Simulation summary

hybrid DFT (HSE06) run on nitrogen substituting for oxygen in amorphous indium gallium oxide with In:Ga = 1:1, fourfold oxygen site, bonds of 1.89, 1.92 and 2.20 Å to Ga and 2.16 Å to In before defect formation (remark: a learned potential made the glass; not checked against measurements, and a related check on crystals missed; one site in one model; includes a lasting rearrangement of the glass) finished: trap level Et − Ev (+/-) = 1.87 eV
G0W0@r2SCAN + r2SCAN relaxation energies run on hexagonal GeO2, tungsten at an interstitial site (remark: a lower state may be missing; spin-orbit coupling matters here, and is left out; less sure for a partly filled d or f shell; an unsure finite-size correction; the host's gap may be too narrow; not converged with the cell's size; not checked against measurements) finished: trap level Et − Ev (4+/2+) = 2.50 eV
r2SCAN+rVV10 with spin–orbit coupling run on Ge-for-Sn substitution in suspended single-layer SnS with puckered (phosphorene-like) structure (remark: an unsure charge correction; such values missed their lab check) finished: trap level Et − Ev (2+/0) = -0.25 eV, trap depth Ec − Et (2+/0) = 2.04 eV, Fermi-level position of the +2/0 charge-state transition, with the vacuum level as zero = -5.21 eV
DD-r2SCAN run on zinc-blende GaP (space group F-43m), O on P's site next to a vacancy of Ga, in its lowest form at each charge (remark: not checked against measurements) finished: trap level Et − Ev (0/-) = 0.57 eV, linear pressure coefficient of ε(0/-1) − E_VBM = -11 meV/GPa, pressure coefficient of the depth of the (0/-1) charge transition level below the conduction band edge = -7 meV/GPa
hybrid DFT (HSE06) run on beta-Ga2O3, substitutional iron impurity at the gallium site, 4i lattice site, nearest-neighbour shell of 6 O atoms, mean separation 2.00 Å (remark: less sure for a partly filled d or f shell; the host's gap may be too narrow; this method missed its lab check) finished: trap level Et − Ev (+/0) = 0.65 eV, trap depth Ec − Et (+/0) = 3.57 eV, trap level Et − Ev (0/-) = 3.76 eV, trap depth Ec − Et (0/-) = 0.46 eV; vs measured: Ga2O3 (β, C2/m): defect level below the conduction band = 0.8 eV (for Fe, deep acceptor, mainly on octahedral Ga(II) site), defect level below the conduction band = 860 meV (for Fe, deep acceptor, temperature-dependent Hall effect)
dielectric-dependent range-separated hybrid r2SCAN run on Nb on W's site in free-standing monolayer WS2 (2H) under 4% biaxial tension (remark: depends on the cell's size; a charge is only barely stable; such values missed their lab check) finished: trap level Et − Ev (+/0) = 0.06 eV, trap depth Ec − Et (+/0) = 1.84 eV, Fermi-level position of the +1/0 charge-state transition, with the vacuum level as zero = -6.10 eV
hybrid DFT (HSE06) run on rhombohedral YOF (space group #166), substitutional silicon impurity at the oxygen site (remark: the host's gap may be too narrow) finished: trap level Et − Ev (-/2-) = 4.91 eV, trap depth Ec − Et (-/2-) = 1.72 eV
DD-r2SCAN run on InGaZnO4 (space group P2/m), S on O's site, with its cations ordered, on the O site with 1 Ga + 3 In neighbours at a mean 2.15 Å, net spin 0 μB at charge +6 and 1 μB at charge +5, in a metastable form at charge +6 (remark: it has rearranged away from the named sites; the same atoms are lower as another defect; one charge is never the lowest (negative U); an unsure charge correction) finished: trap level Et − Ev (6+/5+) = 1.91 eV, trap depth Ec − Et (6+/5+) = 2.18 eV